Within r²SCAN + spin-orbit coupling, orthorhombic PdTl₂Se₂ (space group Pbam) (r²SCAN meta-GGA geometry, axes labelled b, a, c from longest to shortest) (remark: without dispersion, so weakly bound layers or chains may lie too far apart; its Fermi surface is small, so slight doping could change this greatly; it has a gap, or nearly one, in some functional, so may be no metal) is found to have a mean Fermi velocity of 2.72 ×10⁵ m/s.
tetragonal LaI₂ (space group I4/mmm) (cell and coordinates from the r²SCAN meta-GGA) was studied in r²SCAN + spin-orbit coupling (remark: without dispersion, so weakly bound layers or chains may lie too far apart), where its mean Fermi velocity equals 4.78 ×10⁵ m/s.
tetragonal NiLaSi (space group I4₁md) (cell and coordinates from the r²SCAN meta-GGA) was studied in HSE, where its mean Fermi velocity equals 4.24 ×10⁵ m/s.
Within r²SCAN, tetragonal AlPd₅I₂ (space group I4/mmm) (cell and coordinates from the r²SCAN meta-GGA) (remark: without dispersion, so weakly bound layers or chains may lie too far apart) is found to have a mean Fermi velocity of 4.24 ×10⁵ m/s.